HCOOH adsorbed on the Mo(321) surface was studied in rev-vdW-DF2, where its nearest surface Mo distance from adsorbate O equals 2.00 Å, its nearest surface Mo distance from adsorbate C equals 2.29 Å, its longest O-C bond length in the adsorbate equals 1.46 Å, its C–H bond length in the adsorbate equals 1.10 Å and its O–H bond length in the adsorbate equals 0.99 Å.